Task: estimate the a collision-limit estimate on CCSD(T)//PBE0-D3(BJ) result for the gas-phase reaction Si(OMe)3(OtBu) → Si(OMe)3 + OtBu (remark: not checked against measurements).
Answer: log10 of an upper bound on the high-pressure rate constant in s⁻¹ at 200 °C -38.6, log10 of an upper bound on the high-pressure rate constant in s⁻¹ at 300 °C -28.3 and log10 of an upper bound on the high-pressure rate constant in s⁻¹ at 400 °C -21.1

Task: estimate the a collision-limit estimate on PBE0-D3(BJ) result for the gas-phase reaction LaHCl2 → LaCl2 + H (remark: not checked against measurements).
Answer: log10 of an upper bound on the high-pressure rate constant in s⁻¹ at 200 °C -14.9, log10 of an upper bound on the high-pressure rate constant in s⁻¹ at 300 °C -9.5 and log10 of an upper bound on the high-pressure rate constant in s⁻¹ at 400 °C -5.8

Q: What does a collision-limit estimate on CCSD(T)//PBE0-D3(BJ) give for the gas-phase reaction TiCl4 → TiCl3 + Cl (remark: not checked against measurements)?
A: The log10 of an upper bound on the high-pressure rate constant in s⁻¹ at 200 °C is -23.8, the log10 of an upper bound on the high-pressure rate constant in s⁻¹ at 300 °C is -16.6 and the log10 of an upper bound on the high-pressure rate constant in s⁻¹ at 400 °C is -11.6.

Q: What does a collision-limit estimate on ωB97M(2)//PBE0-D3(BJ) give for the gas-phase reaction Zr(NHMe)(OMe)3 → Zr(OMe)3 + NHMe (remark: not checked against measurements)?
A: The log10 of an upper bound on the high-pressure rate constant in s⁻¹ at 200 °C is -22.0, the log10 of an upper bound on the high-pressure rate constant in s⁻¹ at 300 °C is -14.8 and the log10 of an upper bound on the high-pressure rate constant in s⁻¹ at 400 °C is -9.6.

Q: What does a collision-limit estimate on ωB97M-V//PBE0-D3(BJ) give for the gas-phase reaction B(NMe2) → B + NMe2 (remark: not checked against measurements)?
A: The log10 of an upper bound on the high-pressure rate constant in s⁻¹ at 200 °C is -39.0, the log10 of an upper bound on the high-pressure rate constant in s⁻¹ at 300 °C is -29.2 and the log10 of an upper bound on the high-pressure rate constant in s⁻¹ at 400 °C is -22.3.

Q: What does a collision-limit estimate on ωB97M(2)//PBE0-D3(BJ) give for the gas-phase reaction GaMe2(NHtBu) → GaMe2 + NHtBu (remark: not checked against measurements)?
A: The log10 of an upper bound on the high-pressure rate constant in s⁻¹ at 200 °C is -21.0, the log10 of an upper bound on the high-pressure rate constant in s⁻¹ at 300 °C is -13.8 and the log10 of an upper bound on the high-pressure rate constant in s⁻¹ at 400 °C is -8.8.

Task: estimate the a collision-limit estimate on CCSD(T)//PBE0-D3(BJ) result for the gas-phase reaction TeMe(NHMe) → TeMe + NHMe (remark: not checked against measurements; spin-orbit coupling is treated only roughly).
Answer: log10 of an upper bound on the high-pressure rate constant in s⁻¹ at 200 °C -3.3, log10 of an upper bound on the high-pressure rate constant in s⁻¹ at 300 °C 0.4 and log10 of an upper bound on the high-pressure rate constant in s⁻¹ at 400 °C 3.0

Q: What does a collision-limit estimate on r²SCAN-D4//PBE0-D3(BJ) give for the gas-phase reaction [RhCl(PF3)2]2 → 2 RhCl(PF3)2 (remark: not checked against measurements)?
A: The log10 of an upper bound on the high-pressure rate constant in s⁻¹ at 200 °C is -2.8, the log10 of an upper bound on the high-pressure rate constant in s⁻¹ at 300 °C is 1.4 and the log10 of an upper bound on the high-pressure rate constant in s⁻¹ at 400 °C is 4.4.